Computed values

Task: estimate the DFT (LDA) result for Sn2Pt2S2SbSe5 [Cm] (far pair).
Answer: DOS within ~0.4 eV of EF 0.304 states/eV per atom

Task: estimate the DFT-PBE result for Pt substituting for Ni (next to 8 Ni and 4 Si) in Ni6GaSi [P4/mmm] (16.7% Pt) (remark: doubtful).
Answer: DOS within ~0.4 eV of EF 0.692 states/eV per atom and spin polarization near EF -21.79 %